When Sr4CaO5 (space group R-3m) is calculated with r2SCAN, the first-step mass uptake from ice is 15.3 %.

When calcium ferrite-type CaAl<sub>2</sub>O<sub>4</sub> is calculated with r2SCAN, the first-step mass uptake from ice is 8.5 %.

We ran r2SCAN on Al<sub>4</sub>SiO<sub>8</sub> (space group C2/m) and found that its first-step mass uptake from ice is 6.8 %.